First-principles data

180° domain wall on the (010) plane of Pca2_1 HfO2, tetragonal arrangement kept, polar layers translated by half a lattice period, biaxial strain -2% across the polar direction / HSE06 on r2SCAN+rVV10 geometries (remark: not checked against measurements) / domain wall energy: 397.7 mJ/m² / coherent domain-wall motion barrier per step, with O kept in its cation tetrahedron: 116.5 mJ/m²
baddeleyite (ZrO2), vacancy on the oxygen sublattice (V_O), charge +1, spin 1/2, on the O site with 3 Zr at a mean 2.09 Å, about C1 symmetry, nucleus: O with 4 Zr at 2.12 to 2.36 Å, 4.43 Å from the atom with the most spin / r2SCAN on HSE06 geometries (remark: in a test radical the isotropic part was over 25% off the all-electron value) / isotropic hyperfine parameter a for ¹⁷O: -8.94 MHz / ¹⁷O dipolar hyperfine coupling T (A∥ = a_iso + 2T): -3.90 MHz
subsurface interstitial H under the Mo(110) surface, 1.8 H atoms/nm², most stable site 2.15 to 4.3 Å deep / rev-vdW-DF2 / z(H) − z(top atoms of clean surface): -3.77 Å / shortest H–Mo distance: 1.84 Å / QTAIM charge of H: -0.48 e
gaseous MoCp(CO)⁻, quintet, anion of: carbonyl(cyclopentadienyl)molybdenum / PBE0-D3(BJ)//ωB97X-D3(BJ) (remark: the singlet is spin-contaminated, so the true gap may differ much; a ground state's spin is unsure) / spin-splitting energy E_singlet − E_quintet (no ZPE): 0.10 eV
amorphous SiO2 with 4.1 OH/nm², band of the wag of SiH2 bonded to I and O (one mode per cell) at the reacting site after the step O-H* + SiH2I2 → O-SiH2I* + HI, 1.5 nm² supercell / PBEsol (remark: not checked against measurements; one small patch, and a learned potential made the glass; the product may have lower forms) / IR intensity per cell from the dynamic dipole normal to the surface: 0.6 km/mol
tungsten silicide (WSi2) (I4/mmm, no. 139), C11b-type structure, fully relaxed shear deformation in the (110)[1-11] system / r2SCAN / strain energy at 21% shear strain: 316.7 meV atom⁻¹ / strain energy at 24.5% shear strain: 404.3 meV atom⁻¹ / strain energy at 28% shear strain: 491.4 meV atom⁻¹
the gas-phase dissociative ionization e⁻ + Ga(SiH3)2 → Ga(SiH3) + SiH3⁺ + 2 e⁻ / PBE0-D3(BJ)//ωB97X-D3(BJ) (remark: not checked against measurements) / thermodynamic threshold (T = 0 K): 9.74 eV
gaseous PtMe, name: methylplatinum / binary-encounter-Bethe (BEB) theory on Hartree-Fock orbitals with an ωB97M-V threshold (remark: not checked against measurements; its ionization threshold is unsure; Hartree-Fock's electronic state may differ from DFT's) / maximum of the total ionization cross section σ_ion(E) for electron collisions: 10.0 Å² / electron energy at the ionization cross section maximum: 72 eV